Calculated properties

- RhIrO<sub>4</sub> [P2/c]: DFT-r2SCAN crystal density 9.57 g/cm³, E<sub>hull</sub> (compound itself excluded from the hull) 77 meV per atom, atomisation energy per atom 4.89 eV/atom, N(E<sub>F</sub>) 0.65 per eV per atom
- B2 LuZn: DFT-r2SCAN crystal density 9.63 g/cm³, atomisation energy per atom 3.28 eV/atom, N(E<sub>F</sub>) 0.626 per eV per atom